1. WMoCo2Al4 [Pmm2], +0.5% biaxial strain in the (001) plane: vdW-DF-cx (remark: not the ground state) net moment 0.09 μB/atom
2. α-NaOH [Cmcm], -4.5% uniaxial strain along [010], other dimensions held: HSE06@PBE theoretical smallest direct gap 4.748 eV
3. MgCdSn2Se4 [Cmmm, orthorhombic]: MACE-MPA-0 (machine-learned potential) energy of formation -0.61 eV/atom
4. Ca2AsVO6 [I4/m, tetragonal]: LDA density of states within about 0.2 eV of the Fermi level 0.142 states/eV per atom, largest spin moment on one atom 0.000 μB
5. Mg7Mn [Fm-3m]: MACE-MPA-0 (machine-learned potential) (remark: not the ground state) energy of formation 0.10 eV/atom
6. PtNiGe2 [Pmc2_1, orthorhombic]: PET-MAD-S 1.6 (machine-learned potential) volume 14.9 Å³/atom
7. Se3Cl2 [P2_1/c, monoclinic]: SevenNet-l3i5+D3(BJ) (machine-learned potential) shear modulus (Hill average) 6.28 GPa, Young's modulus (Hill average) 16.42 GPa, Poisson's ratio (Hill average) 0.308
8. In8P3As5 [Pm, monoclinic], ε_biax = -1% in the (001) plane: PBEsol theoretical band gap 0.00 eV
9. HfSnO4 [I41/a]: PW91 theoretical band gap 2.60 eV
10. SnCdZn2O4 [Pm, monoclinic]: MACE-MPA-0 (machine-learned potential) shear modulus (Hill average) 12.34 GPa, Young's modulus (Hill average) 34.92 GPa, Poisson's ratio (Hill average) 0.415, longitudinal speed of sound in a polycrystal 3.751 km/s, transverse speed of sound in a polycrystal 1.431 km/s, elastic Debye temperature 197.4 K
11. half-Heusler HfPtGe [F-43m, cubic]: PBEsol lowest optical phonon at the zone centre (negative if imaginary) 173.8 cm⁻¹
12. Cs2Pb2Cl3I3 [Pmm2, orthorhombic], 1.5 GPa: PBE theoretical smallest direct gap 1.724 eV
13. TaWCN [R3m, rhombohedral], [0001] axis strained by +3%, remaining dimensions unchanged: PBEsol mean distance to the nearest neighbour 2.145 Å, shortest distance from C to its first shell of neighbours 2.084 Å, longest distance from C to its first shell of neighbours 2.189 Å
14. TiNbGe2Si2 [C2, monoclinic]: PBE density of states within about 0.2 eV of the Fermi level 0.280 states/eV per atom
15. BO2N, 2D sheet, in-plane uniaxial ε = -0.5%, ⊥ shortest lattice translation: PBEsol (remark: doubtful) electron affinity 7.30 eV
16. cubic BaTiO3: GW (G0W0 from PBE) theoretical band gap 2.92 eV; vs measured: band gap = 3.41 eV (thermal gap from high-temperature equilibrium conductivity (above 600 C), conductivity minimum vs PO2)